DFT results

formula & symmetry & system & functional & remark & result \\
\hline
ordered Hf$_{0.5}$Zr$_{0.5}$O$_{2}$ & #7 & Ta$_\text{Hf}$–Sr$_\text{Hf}$ pair, polar orthorhombic phase, Hf and Zr in alternate (001) planes, charge 0, spin 1/2, about C1 symmetry, nucleus: O with 2 Hf at 2.03 to 2.14 Å and 1 Zr at 2.16 Å, 4.56 Å from the atom with the most spin & hybrid DFT (HSE06) & this charge is never the stable one & ¹⁷O isotropic hyperfine coupling constant -2.95 MHz; ¹⁷O anisotropic hfi parameter (A∥ − a)/2 -2.97 MHz; C$_{Q}$(¹⁷O) 1.58 MHz; η$_{Q}$ 0.47; net spin within the atom's Voronoi cell 0.016 electrons; integrated p spin density inside the atomic PAW sphere 0.015 electrons \\
theta-Al$_{2}$O$_{3}$ & - & H$_\text{i}$–Hf$_\text{Al}$ pair, charge -1, spin 1/2, on the Al site with 6 O at a mean 1.93 Å, about Cs symmetry, nucleus: O with 3 Al at 1.79 Å, 3.27 Å from the atom with the most spin & DD-PBE0 on HSE06 geometries & - & ¹⁷O isotropic hyperfine coupling constant -10.7 MHz; ¹⁷O anisotropic hfi parameter (A∥ − a)/2 -1.69 MHz; C$_{Q}$(¹⁷O) 2.96 MHz; net spin within the atom's Voronoi cell 0.010 electrons \\
monoclinic HfO$_{2}$ & - & point defect Ag$_\text{i}$, charge 0, spin 1/2, about C1 symmetry, nucleus: O with 3 Hf at 2.03 to 2.15 Å, 2.56 Å from the atom with the most spin & DD-PBE0 on HSE06 geometries & this charge is never the stable one & ¹⁷O isotropic hyperfine coupling constant -11.5 MHz; ¹⁷O anisotropic hfi parameter (A∥ − a)/2 -7.46 MHz; net spin within the atom's Voronoi cell 0.057 electrons \\
monoclinic ZrO$_{2}$ & - & F$_\text{i}$–Cl$_\text{O}$ pair, charge -1, spin 1/2, on the O site with 3 Zr at a mean 2.09 Å, about C1 symmetry, nucleus: O with 4 Zr at 2.12 to 2.27 Å, 2.12 Å from the atom with the most spin & r2SCAN on HSE06 geometries & in a test radical the isotropic part was over 25% off the all-electron value & ¹⁷O isotropic hyperfine coupling constant -2.80 MHz; ¹⁷O anisotropic hfi parameter (A∥ − a)/2 -5.89 MHz \\